{"formula": "BHOC(CH₃)(CHC(CH₃)(O))(ads) → BOC(CH₃)(CHC(CH₃)(O))(ads) + H(ads) on Rh(100)", "xc": "rev-vdW-DF2", "dTS(B-H), breaking bond [Å]": 1.67, "ν_imag of the transition state (magnitude, slab frozen) [1/cm]": 259, "net Bader charge on the adsorbate in the activated complex [e]": -0.40, "change in forward activation energy on including zero-point energy [eV]": -0.03}